[MACE-MPA-0 (machine-learned potential)] L10 CoPt, Cd replacing Co (Cd(Co)), substituted fraction x = 1/16: energy of substitution = 0.34 eV
[DFT-PBEsol] Ti4C2SbP (P-6m2), Ge substituting for Sb, 1 in 4: energy of substitution = -0.63 eV